Calculated properties

formula & system & theory & remark & result \\
\hline
thermal ALD of MoSi2 on Mo/Si-terminated tetragonal MoSi2(110) from MoOCl4, then SiH4, then H2 & doses: 10 Pa for 2 s then 100 Pa for 10 s then 100 Pa for 10 s, with 5 s purges & a mean-field microkinetic model on RPBE//rev-vdW-DF2 (worse than guessing on published processes) & this model missed its lab check; some by-products' volatility is assumed; no growth of MoSi2, with solid SiO2 favoured; that may be false, as this functional puts deposition too far uphill; the amount may depend on the film's assumed reach & net Mo growth per cycle (100 °C) 0.00 atoms/nm²; net Si growth per cycle (100 °C) 0.00 atoms/nm² \\
deposition of molybdenum on Mo(111) by thermal ALD cycles of MoO$_{2}$(CH3COCHCOCH3)2/B$_{2}$H$_{6}$ & doses: 10 Pa for 2 s then 100 Pa for 10 s, with 5 s purges, acac: acetylacetonate & a mean-field microkinetic model on rev-vdW-DF2 (worse than guessing on published processes) & this model missed its lab check; the precursor already loosens a ligand as it lands; the model has no sink for the precursor's carbon, so any that stays limits growth; saturation is unsure, as dense layers rebuild the surface; no growth of Mo, with solid B6O favoured; that may be false, as this functional puts deposition too far uphill & net Mo growth per cycle (100 °C) 0.00 atoms/nm²; net Mo growth per cycle (200 °C) 0.00 atoms/nm² \\